Calculated properties

r2SCAN+rVV10 predicts that ScHBrCl [P63mc] has a shortest Sc–H distance of 2.04 Å, a shortest Sc–Cl distance of 2.64 Å and a shortest H–Br distance of 2.74 Å.
r2SCAN+rVV10 predicts that monoclinic TiTaSe₄ [P2/m] has a shortest Ti–Se distance of 2.56 Å and a shortest Ta–Se distance of 2.57 Å.
r2SCAN+U predicts that triclinic BaMo(PO₄)₂ [P-1] has a shortest P–O distance of 1.51 Å, a shortest Mo–O distance of 1.97 Å and a shortest Ba–O distance of 2.79 Å.
r²SCAN gives tetragonal Ba₂Gd₂O₅ [P4mm] a shortest Gd–O distance of 2.15 Å and a shortest Ba–O distance of 2.66 Å.
r²SCAN predicts that triclinic Ca₄ZrN₄ [P-1] has a shortest Zr–N distance of 2.06 Å and a shortest Ca–N distance of 2.37 Å.
r2SCAN+rVV10 gives orthorhombic HfSnTe₄ [Cmc2₁] a Te–Te nearest-neighbor distance of 2.74 Å, a shortest Sn–Te distance of 2.83 Å and a shortest Hf–Te distance of 2.97 Å.
r2SCAN+rVV10 predicts that trigonal CrTeBr [P3m1] has a shortest Cr–Br distance of 2.65 Å and a shortest Cr–Te distance of 2.68 Å.
r²SCAN gives CaTi5O11 [Pnma] a shortest Ti–O distance of 1.79 Å and a shortest Ca–O distance of 2.36 Å.